DFT results

| Compound | Theory | Remark | E_m of the Ge interstitial/interstitialcy along [4-510] [eV] |
|---|---|---|---|
| Ge diffusion along the Σ7 (21-30)[0001] symmetric tilt grain boundary in hcp Ru | r2SCAN meta-GGA | this method missed its lab check; may depend on the cell's width | 3.30 |